First-principles data

formula & system & method & remark & result \\
\hline
amorphous indium gallium zinc oxide with an atomic ratio of In:Ga:Zn = 1:1:2 & O atom (bonded to 2 Ga and 1 Zn; 3.21 Å from the defect) at interstitial H (charge -1; as H on metal; nearest metals Ga at 1.7 Å, Zn at 1.8 Å, Zn at 2.3 Å, Ga at 2.4 Å and Ga at 3.5 Å) & LAK on r2SCAN geometries & such values missed their lab check; a learned potential made the glass; usually not the lowest form at this charge & ¹⁷O quadrupole coupling C_Q (eQV_zz/h) 5.06 MHz \\
InGaZnO$_{4}$ (amorphous, quench rate = 3 K/ps) & O atom (bonded to 1 In, 1 Ga and 2 Zn; 2.91 Å from the defect) at an O vacancy (charge +2; the missing O was bonded to 2 In and 1 Ga; nearest metals Ga at 2.3 Å, In at 2.5 Å, Zn at 2.6 Å, In at 2.9 Å and Zn at 3.2 Å) & DFT-r2SCAN & such values missed their lab check; a learned potential made the glass; includes a lasting rearrangement of the glass & ¹⁷O quadrupole coupling C_Q (eQV_zz/h) 4.47 MHz; electric field gradient asymmetry parameter 0.39 \\